First-principles data

Formula; Space group; System; Functional; RPA-corrected E_f(V_N) [eV]
beta-NaFeO2-type SnMgN2; -; neutral N vacancy (VN); r2SCAN with the RPA's correction; 2.09
aluminum zirconium nitride AlZr7N8; Fm-3m, cubic; neutral N vacancy (VN); r2SCAN with the RPA's correction; 3.38